Calculated properties

compound & space group & case & method & frontier d-band width W [eV] & magnitude of the largest tight-binding hopping matrix element of the frontier d bands [eV] & energy spread of the frontier d-orbital levels [eV] \\
\hline
MgVSe2 & R-3m & bands: r2scan & r²SCAN & 1.60 & 0.223 & 0.15 \\